Simulation summary

| formula | space group | method | theoretical smallest direct band-gap energy E$_g$,dir [eV] | theoretical E$_g$^SOC [eV] | theoretical minimum direct band gap with spin-orbit coupling [eV] |
|---|---|---|---|---|---|
| Cd$_2$Rb$_2$TeO$_6$ | C2/m, no. 12 | HSE06 | 3.35 | 3.31 | 3.35 |